Calculated properties

According to GGA-PBEsol, rock salt HfN (No. 225) has a density of states within about 0.4 eV of the Fermi level of 0.280 states/eV per atom.

At the LDA level, B2Fe2MnNi (No. 42) shows a density of states within about 0.4 eV of the Fermi level of 0.864 states/eV per atom, a spin polarisation near the Fermi level of 3.31 % and a largest spin moment on one atom of 1.923 μB.

At the GGA-PBEsol level, COWZr (No. 160) shows a density of states within about 0.4 eV of the Fermi level of 0.340 states/eV per atom.

According to GGA-PBEsol, the neutral Va_Zn defect (next to 3 Pd and 9 Zn) in PdZn3 (No. 187) (simulation box of 36 atoms) has a density of states within about 0.4 eV of the Fermi level of 0.373 states/eV per atom.

According to LDA, a neutral Se vacancy (next to 3 Hf) in WHfS2Se2 (P3m1) (24-atom cell) has a density of states within about 0.4 eV of the Fermi level of 0.256 states/eV per atom.

At the GGA-PBEsol level, HfSi8Ti3W3Zr (No. 25) shows a density of states within about 0.4 eV of the Fermi level of 0.547 states/eV per atom.

At the r²SCAN level, the neutral H_i defect in Cr2Si2Th (No. 139) (simulation box of 25 atoms) shows a density of states within about 0.4 eV of the Fermi level of 0.481 states/eV per atom, a net spin moment of the cell of 0.000 μB and a largest spin moment on one atom of 2.716 μB.

According to GGA-PBEsol, ordered Mo0.875W0.125 (No. 229) has a density of states within about 0.4 eV of the Fermi level of 0.644 states/eV per atom.

According to PBE+D3(BJ), tetragonal OSn has a density of states within about 0.4 eV of the Fermi level of 0.046 states/eV per atom.

According to GGA-PBE, the Mn_Fe defect in B2 CoFe (No. 221) (1 in every 16 substituted) (remark: doubtful) has a density of states within about 0.4 eV of the Fermi level of 0.590 states/eV per atom and a spin polarisation near the Fermi level of -46.28 %.

At the r2SCAN+D3(BJ)-ATM level, the neutral Ta_Ti defect in AlCTaTi (No. 186) (simulation box of 32 atoms) shows a density of states within about 0.4 eV of the Fermi level of 0.314 states/eV per atom.

At the AM05 level, TaNb2N3 (Pmn21) shows a density of states within about 0.4 eV of the Fermi level of 0.107 states/eV per atom.